KPt2S3 (R-3m) was studied in r²SCAN+rVV10, where its density equals 6.46 g/cm^3, its E_hull (compound itself excluded from the hull) equals -33 meV/atom and its cohesive energy E_c equals 4.51 eV atom⁻¹. In the lab, KPt2S3 (phase not stated) shows a density of 6.44 g/cm³ (288 K). Within r²SCAN, with PBEsol+U's ε∞, Ba2CrNbO6 (P63/mmc, No. 194) is found to have a frequency of the highest optical mode at the Γ point (LO–TO splitting included) of 799 cm-1.